DFT results

formula & symmetry & method & remark & lattice constant a [Å] & lattice constant b [Å] & lattice constant c [Å] & cell angle β [degrees] \\
\hline
K3CdB5O10 & P21/c & revTPSS & it relaxed far from the starting structure & 7.651 & 19.587 & 8.495 & 118.40 \\